Simulation summary

tetragonal Sr2IrRh4Sb3 (#115), neutral missing Sb atom (5-fold site), relative to the pure elements, supercell of 30 atoms | r²SCAN+SOC (remark: doubtful: it includes the strain energy of another functional's geometry) | E_form: 3.8 eV